Simulation summary

[DFT (r2SCAN)] MgSO4 (space group Pnma), (011) surface: surface energy σ = 0.6 J/m^2